Computed values

La4Sn3PbO4 [I4mm, tetragonal] / DFT (r2SCAN) (remark: doubtful) / electronic DOS in a window of about ±0.4 eV centered on the Fermi energy: 0.292 states/eV per atom
Sr4PtPd [P-1, triclinic] / GAM / electronic DOS in a window of about ±0.4 eV centered on the Fermi energy: 0.539 states/eV per atom
Ti8Al2BiSb [P-1, triclinic] / revTPSS / electronic DOS in a window of about ±0.4 eV centered on the Fermi energy: 0.893 states/eV per atom
SnCSi6 [Pmm2, orthorhombic] / r2SCAN+rVV10 / electronic DOS in a window of about ±0.4 eV centered on the Fermi energy: 0.100 states/eV per atom